gaseous W(CO)5(thf), name: pentacarbonyl(tetrahydrofuran)tungsten
functional: ωB97M-V without VV10//ωB97X-D3(BJ)
remark: not checked against measurements
orientationally averaged static electronic polarizability: 26.7 Å^3

gaseous Fe(OAc)3, name: tris(acetato)iron
functional: ωB97M-V without VV10//ωB97X-D3(BJ)
remark: not checked against measurements
orientationally averaged static electronic polarizability: 18.0 Å^3

gaseous SeCl(OSiMe3), name: chloro(trimethylsiloxo)selenium
functional: ωB97M-V without VV10//ωB97X-D3(BJ)
remark: not checked against measurements
orientationally averaged static electronic polarizability: 16.0 Å^3

gaseous TeMe(NEt2), name: (diethylamido)(methyl)tellurium
functional: ωB97M-V without VV10//ωB97X-D3(BJ)
remark: not checked against measurements
orientationally averaged static electronic polarizability: 16.8 Å^3

gaseous ScCp2H, name: bis(cyclopentadienyl)hydridoscandium
functional: ωB97M-V without VV10//ωB97X-D3(BJ)
remark: not checked against measurements
orientationally averaged static electronic polarizability: 20.3 Å^3

gaseous CoCp(CO)(py), name: carbonyl(cyclopentadienyl)(pyridine)cobalt
functional: ωB97M-V without VV10//ωB97X-D3(BJ)
remark: not checked against measurements; a ground state's spin is unsure
orientationally averaged static electronic polarizability: 24.0 Å^3

gaseous LaH(tBu)2, name: bis(tert-butyl)hydridolanthanum
functional: ωB97M-V without VV10//ωB97X-D3(BJ)
remark: not checked against measurements
orientationally averaged static electronic polarizability: 24.7 Å^3

gaseous Fe(CO)3(thf), name: tricarbonyl(tetrahydrofuran)iron
functional: ωB97M-V without VV10//ωB97X-D3(BJ)
remark: not checked against measurements
orientationally averaged static electronic polarizability: 19.3 Å^3

gaseous NbCl5(NMe3), name: pentachloro(trimethylamine)niobium
functional: ωB97M-V without VV10//ωB97X-D3(BJ)
remark: not checked against measurements
orientationally averaged static electronic polarizability: 24.8 Å^3

gaseous WCl5(py), name: pentachloro(pyridine)tungsten
functional: ωB97M-V without VV10//ωB97X-D3(BJ)
remark: not checked against measurements
orientationally averaged static electronic polarizability: 27.6 Å^3